Relaxed structures from a DFT study of the reaction AlH(CH3)2* → Al(CH3)2* + H* on Al-terminated RuAl(100) precovered with 2.5 acac per nm²

They can include metastable forms and reference structures, such as a clean host or a free molecule. Learned potentials proposed many of the starting structures, and made any amorphous part.

A slab (Al72C20H28O8Ru54), relaxed in rev-vdW-DF2 with the first 72 atoms held:
182
Lattice="12.6974 0 0 0 12.6974 0 0 0 27.5" pbc="T T F"
Al 0 0 6
Al 4.233 0 6
Al 8.465 0 6
Al 2.116 2.116 6
Al 6.349 2.116 6
Al 10.581 2.116 6
Al 0 4.233 6
Al 4.233 4.233 6
Al 8.465 4.233 6
Al 2.116 6.349 6
Al 6.349 6.349 6
Al 10.581 6.349 6
Al 0 8.465 6
Al 4.233 8.465 6
Al 8.465 8.465 6
Al 2.116 10.581 6
Al 6.349 10.581 6
Al 10.581 10.581 6
Ru 2.116 0 7.496
Ru 6.349 0 7.496
Ru 10.581 0 7.496
Ru 0 2.116 7.496
Ru 4.233 2.116 7.496
Ru 8.465 2.116 7.496
Ru 2.116 4.233 7.496
Ru 6.349 4.233 7.496
Ru 10.581 4.233 7.496
Ru 0 6.349 7.496
Ru 4.233 6.349 7.496
Ru 8.465 6.349 7.496
Ru 2.116 8.465 7.496
Ru 6.349 8.465 7.496
Ru 10.581 8.465 7.496
Ru 0 10.581 7.496
Ru 4.233 10.581 7.496
Ru 8.465 10.581 7.496
Al 0 0 8.993
Al 4.233 0 8.993
Al 8.465 0 8.993
Al 2.116 2.116 8.993
Al 6.349 2.116 8.993
Al 10.581 2.116 8.993
Al 0 4.233 8.993
Al 4.233 4.233 8.993
Al 8.465 4.233 8.993
Al 2.116 6.349 8.993
Al 6.349 6.349 8.993
Al 10.581 6.349 8.993
Al 0 8.465 8.993
Al 4.233 8.465 8.993
Al 8.465 8.465 8.993
Al 2.116 10.581 8.993
Al 6.349 10.581 8.993
Al 10.581 10.581 8.993
Ru 2.116 0 10.489
Ru 6.349 0 10.489
Ru 10.581 0 10.489
Ru 0 2.116 10.489
Ru 4.233 2.116 10.489
Ru 8.465 2.116 10.489
Ru 2.116 4.233 10.489
Ru 6.349 4.233 10.489
Ru 10.581 4.233 10.489
Ru 0 6.349 10.489
Ru 4.233 6.349 10.489
Ru 8.465 6.349 10.489
Ru 2.116 8.465 10.489
Ru 6.349 8.465 10.489
Ru 10.581 8.465 10.489
Ru 0 10.581 10.489
Ru 4.233 10.581 10.489
Ru 8.465 10.581 10.489
Al 4.225 0.004 11.979
Al 8.459 0.006 11.978
Al 12.692 0.006 11.979
Al 2.12 2.114 11.982
Al 6.354 2.113 11.981
Al 10.586 2.11 11.979
Al 0.003 4.23 11.96
Al 4.235 4.222 11.953
Al 8.468 4.23 11.959
Al 2.108 6.345 11.968
Al 6.359 6.344 11.968
Al 10.583 6.344 11.966
Al 0.009 8.462 11.958
Al 4.232 8.481 11.955
Al 8.456 8.461 11.957
Al 2.114 10.585 11.958
Al 6.349 10.584 11.957
Al 10.581 10.591 11.952
Ru 2.102 0.022 13.546
Ru 6.336 0.022 13.544
Ru 10.569 0.018 13.547
Ru 0.011 2.091 13.542
Ru 4.244 2.084 13.535
Ru 8.476 2.091 13.54
Ru 2.123 4.231 13.509
Ru 6.355 4.229 13.508
Ru 10.588 4.217 13.504
Ru 4.236 6.379 13.474
Ru 2.139 8.439 13.525
Ru 6.326 8.439 13.524
Ru 10.581 8.462 13.504
Ru 4.23 10.597 13.495
Ru 8.464 10.602 13.498
Ru 12.693 10.603 13.502
Ru 0.034 6.355 13.565
Ru 8.439 6.355 13.562
Al 0.016 4.21 14.748
Al 4.242 4.23 14.708
Al 8.468 4.21 14.746
Al 2.12 10.581 14.736
Al 6.339 10.581 14.734
Al 10.584 6.332 14.759
Al 0.01 8.497 14.752
Al 8.454 8.497 14.751
Al 10.577 10.593 14.752
Al 2.137 2.133 14.933
Al 6.359 2.131 14.934
Al 10.594 2.115 14.931
Al 2.191 6.304 14.937
Al 6.284 6.301 14.931
Al 4.233 8.513 14.866
Al 8.438 0.001 14.952
Al 12.676 0.003 14.959
Al 4.208 12.688 14.956
O 2.269 2.086 16.745
O 6.487 2.078 16.747
O 10.7 2.1 16.743
O 2.635 6.409 16.743
O 5.873 6.395 16.743
O 4.147 12.533 16.784
O 8.367 12.546 16.775
O 12.605 12.569 16.784
C 2.95 7.601 17.211
C 5.57 7.581 17.226
C 4.264 8.148 17.288
H 0.909 8.303 17.266
H 7.614 8.27 17.271
H 4.268 9.145 17.737
C 2.797 2.305 17.896
C 7.032 2.309 17.89
C 11.251 2.334 17.882
H 6.903 4.444 17.924
H 11.222 4.465 17.896
C 6.698 8.315 17.892
C 1.833 8.354 17.873
C 0.013 0.282 17.998
C 4.268 0.257 17.994
C 8.491 0.255 17.988
H 2.736 4.441 17.979
H 2.079 9.406 18.069
H 6.463 9.364 18.115
H 6.026 11.808 18.392
H 10.261 11.831 18.402
H 1.79 11.885 18.448
C 3.697 1.426 18.52
C 7.933 1.432 18.514
C 12.143 1.459 18.516
C 10.866 3.633 18.533
H 1.29 3.646 18.6
C 2.389 3.578 18.577
H 5.527 3.628 18.646
C 6.625 3.587 18.563
H 9.769 3.718 18.572
H 6.947 7.798 18.838
H 1.595 7.861 18.835
C 9.288 12.035 18.875
C 0.803 12.071 18.901
C 5.077 12.057 18.893
H 0.288 11.097 18.97
H 4.53 11.111 19.05
H 8.762 11.067 18.955
H 3.972 1.67 19.547
H 8.215 1.68 19.539
H 12.423 1.713 19.539
H 11.287 3.748 19.54
H 2.787 3.66 19.597
H 7.078 3.707 19.556
H 9.445 12.443 19.881
H 0.935 12.481 19.909
H 5.286 12.508 19.871
